K₂GeI₂Cl₂ (space group I4/mmm); r2SCAN+rVV10 shifted to the HSE06 gap; refractive index in the long-wavelength limit 2.15; clamped-ion dielectric permittivity ε(∞) 4.64; real part of the complex refractive index at 589 nm 2.59; birefringence Δn at long wavelengths 0.015; Δn at 589 nm 0.401; direct optical absorption onset E_onset at 1 μm⁻¹ 1.98 eV
La2CoPN (space group P21/m); r2SCAN meta-GGA; La 5d partial density of states at the Fermi level per eV per La atom 0.29; La 4f partial density of states at the Fermi level per eV per La atom 0.044; Co 3d partial density of states at the Fermi level per eV per Co atom 0.81; P 3p partial density of states at the Fermi level per eV per P atom 0.17; N 2p partial density of states at the Fermi level per eV per N atom 0.082
ReWScO₈ (space group P3m1); r2SCAN+rVV10; Vzz at the Sc nucleus 1.34 ×10²¹ V/m²; asymmetry parameter of the electric field gradient at Sc 0.00; modulus of the scandium nuclear quadrupole coupling e²Qq/h 7.13 MHz; highest zero-field quadrupole resonance frequency of the Sc nuclei 1.53 MHz; Vzz at the W nucleus 4.09 ×10²¹ V/m²; asymmetry parameter of the electric field gradient at W 0.00
PbLi₂I₄ (space group C2/m); r2SCAN+rVV10 shifted to the HSE06 gap; RI at 589 nm (along c) 2.30; refractive index along the b axis at 589 nm 2.40; n(589 nm) for E ⊥ bc 2.42
caesium hydrogen monofluorophosphate (space group P-1); HSE06 hybrid DFT; calculated smallest valence-to-conduction band separation at the same k-point 7.16 eV; calculated band gap with SOC 7.16 eV
Hf2TiPtN (space group P4/mmm); r2SCAN meta-GGA; CIE 1976 lightness 74; a* (CIELAB colour) 2; color parameter b* 0.00; C* value in CIELAB color space 2
SmCsO₂ (space group P6₃/mmc); r2SCAN meta-GGA; hole eff. mass (ab plane) 3.5 m0; effective mass of holes in the c direction 1.7 m0
Ca2Pd3AgSn4 (space group P-4m2); r2SCAN meta-GGA; reflectance at 450 nm 43 %; reflectance at 550 nm 64 %; reflectance at 633 nm 73 %; reflectance at 650 nm 74 %
RbCaLaBr6 (space group P-31c); r2SCAN+rVV10; average volume per atom 38.9 Å3/atom
Cd₂Rb₂TeO₆ (space group C2/m); r2SCAN shifted to the HSE06 gap; direct optical absorption onset E_onset at 1 μm⁻¹ 4.24 eV; calculated optical absorption onset relative to Eg 0.93 eV; direct optical absorption onset E_onset at 10 μm⁻¹ 4.87 eV; direct absorption coefficient at 589 nm 0.00 per μm; ideal solar cell efficiency for a 0.5 μm thick absorber with direct absorption only 0.2 %
NpTl₂RbCl₆ (space group R3); r2SCAN+rVV10 shifted to the HSE06 gap; direct optical absorption onset E_onset at 1 μm⁻¹ 4.53 eV; calculated optical absorption onset relative to Eg 0.87 eV; direct optical absorption onset E_onset at 10 μm⁻¹ 5.11 eV; direct absorption coefficient at 589 nm 0.00 per μm; ideal solar cell efficiency for a 0.5 μm thick absorber with direct absorption only 0.1 %
NiFr₂O₂ (space group I4/mmm); r2SCAN+U+rVV10; Vzz at the O nucleus -0.37 ×10²¹ V/m²; asymmetry parameter of the electric field gradient at O 0.01; modulus of the oxygen nuclear quadrupole coupling e²Qq/h 0.232 MHz; highest zero-field quadrupole resonance frequency of the O nuclei 0.070 MHz